Simulation summary

With HSEsol, we obtain for MoLa₂MgO₆ [R-3] a net magnetic moment μ of 0.20 Bohr magnetons per atom.